First-principles data

crystal	symmetry	case	theory	remark	energy difference ΔE with respect to the unstrained lattice [meV atom⁻¹]
Fe2Si3	P-4c2	uniaxially strained by +1.5% along [100], zero transverse strain	GGA-PBEsol	doubtful	2.362